Ti4SnC2Se (11-20) surface (#187), 8.0 Å thick
functional: DFT-PBEsol
E_vac − EF: 3.9 eV

Nb3Mo3PbGe (#146)
functional: DFT-HSE06
theoretical band gap: 0.0 eV

BaScCuSe3 (#11), bromine replacing selenium (next to 1 Cu and 2 Sc), 1/12 substitution
functional: DFT-HSE06
remark: doubtful
net spin magnetisation per cell: 0.500 μ_B
largest on-site spin moment: 0.106 μ_B

NpPd2Si2 (I4/mmm), (100) surface, 4.0 Å film
functional: PBEsol+SOC
remark: not the ground state
surface formation energy: 1.8 J m⁻²

Pd2CuIn (P3m1), Li substituting for Pd (next to 3 In and 9 Pd), 12.5% Li
functional: DFT-PBEsol
density of states N(E) averaged over approximately EF ± 0.4 eV: 0.504 states/eV per atom

CoNi3 (I4/mmm)
functional: DFT-PBEsol
density of states N(E) averaged over approximately EF ± 0.4 eV: 1.318 states/eV per atom
spin polarisation near the Fermi level: -70.50 %
largest on-site spin moment: 1.730 μ_B
expt.: CoNi3 (Fm-3m): ordered moment 1.9 μB (for Co, neutron diffraction)

TiTaRu2 (#65), hafnium replacing titanium (site 2 of 2), 1/6 substitution
functional: r2SCAN+D3(BJ)
ΔE_sub: 0.2 eV

Ag5Se2S (1 0 0) surface (#44), 6.6 Å thick
functional: DFT-PBEsol
remark: doubtful: the cells may differ in a second way, such as a distortion that only some of them made, so their differences needn't come from the stated change
E_vac − EF: 5.5 eV

rutile GeO2 (#136), molybdenum replacing germanium, 1/8 substitution
functional: DFT-HSE06
remark: doubtful: two programs disagree under PBEsol
largest on-site spin moment: 1.224 μ_B

Sr5InGe2 (Fmmm), neutral Ge-on-In antisite, 32-atom cell, from the pure elements
functional: DFT-r2SCAN
formation energy E_f: -0.4 eV

HfZr2NbN4 (11-20) surface (#160), 7.9 Å thick
functional: r2SCAN+SOC
theoretical band gap: 0.0 eV

MgCu3S2Te2 (#5)
functional: DFT-HSE06
remark: doubtful: it includes the strain energy of another functional's geometry
ΔHf: -0.4 eV per atom

Ni3Ge4 (0 0 1) surface (#12), 4.7 Å thick
functional: DFT (LDA)
E_vac − EF: 4.5 eV

Ag4CuIn3 (P3m1), (11-20) surface, 4.6 Å film
functional: DFT-HSE06
E_vac − EF: 4.4 eV

Co3Rh5Zn4B4 (#1)
functional: DFT-HSE06
density of states N(E) averaged over approximately EF ± 0.4 eV: 0.293 states/eV per atom

L12 NbIr3, lead replacing iridium, 1/24 substitution
functional: rev-vdW-DF2
density of states N(E) averaged over approximately EF ± 0.4 eV: 0.434 states/eV per atom

Pd5SnSe2, manganese replacing palladium (10-fold site) in a sheet, 1/20 substitution
functional: DFT-PBEsol
remark: doubtful: the moment doesn't fit the electron count, so bands are partly filled on this k-mesh
theoretical highest occupied to lowest unoccupied eigenvalue gap: 0.000 eV

IrRuCo2Ni4Al8 (#42)
functional: PET-OMat-S (machine-learned potential)
B0: 172 GPa

ThCoSb (#216), nickel replacing cobalt, 1/8 substitution
functional: r2SCAN+rVV10
ΔE_sub: -0.2 eV

Y3Au2Al (#123)
functional: mBEEF
density of states N(E) averaged over approximately EF ± 0.4 eV: 0.492 states/eV per atom

Ba2Y2AgAuTe6 (#38)
functional: PET-OMat-S (machine-learned potential)
highest Gamma-point phonon wavenumber of the calculated cell: 154.6 1/cm
ΔH_mix relative to BaYAgTe3 (Cmcm) and BaYAuTe3 (Cmcm): -0.261 meV per atom

ZrSnPt3Se10 (#156), arsenic replacing selenium (site 7 of 10), 1/30 substitution
functional: rVV10
ΔE_sub: 0.3 eV

WMo3S4Se4 (#25), neutral antisite molybdenum on the selenium sublattice (next to 3 Mo), pure-element reservoirs, 24-atom supercell
functional: DFT-HSE06
remark: doubtful: it includes the strain energy of another functional's geometry
formation energy E_f: 4.7 eV

BaMgAg2In2 (#12), rubidium replacing barium, 1/4 substitution
functional: SOGGA
density of states N(E) averaged over approximately EF ± 0.4 eV: 0.474 states/eV per atom

CaNiGa2 (Cmcm), (001) surface, 6.9 Å film
functional: DFT-HSE06
E_vac − EF: 3.9 eV

Rb2TcCl6 (Fm-3m), neutral Cl vacancy, 36-atom cell, from the pure elements
functional: PET-OMat-S (machine-learned potential)
formation energy E_f: 2.3 eV

Sn4SbAs2 (I-42m), (101) surface, 5.2 Å film
functional: DFT-PBEsol
E_vac − EF: 4.5 eV

delafossite CuAlO2 (#166), sulfur replacing oxygen, 1/14 substitution
functional: DFT-r2SCAN
a-axis length: 2.891 Å
unit-cell edge length c: 17.28 Å
mean distance between the dopant and its 4 nearest neighbours: 2.174 Å
atomic volume change ΔΩ/Ω0: 5.308 %

scheelite-type ZrSiO4, chromium replacing silicon, 1/8 substitution
functional: DFT-r2SCAN
a-axis length: 4.759 Å
unit-cell edge length c: 10.53 Å
mean distance between the dopant and its 4 nearest neighbours: 1.773 Å
atomic volume change ΔΩ/Ω0: 0.844 %

La2Pt3Zn2 (#11), neutral lanthanum vacancy (12-fold site), pure-element reservoirs, 28-atom supercell
functional: DFT-PBEsol
formation energy E_f: 3.5 eV

Ti5In6 (#71)
functional: r2SCAN+D3(BJ)
V/N: 19 Å³/atom

Ba4AuGa (P4/mmm), La substituting for Ba (next to 5 Ba and 4 Ga), 1 in 16
functional: AM05
density of states N(E) averaged over approximately EF ± 0.4 eV: 0.990 states/eV per atom